{"compound": "Heusler ScAu2In(111) surface", "method": "PBEsol", "E_vac − EF [eV]": 4.5}